First-principles data

Ga$_4$SnSb$_2$Se (I$\bar{4}$2m) was studied in PET-OMAD-S (machine-learned potential), where its lowest optical phonon at the zone centre (negative if imaginary) equals 50.56 cm⁻¹, its mean lattice thermal conductivity at 300 K equals 8.600 W/(m K), its lattice thermal conductivity across the c axis at 300 K equals 9.189 W/(m K), its lattice thermal conductivity along the c axis at 300 K equals 7.421 W/(m K) and its mean lattice thermal conductivity at 300 K with a single isotope of each element equals 8.731 W/(m K).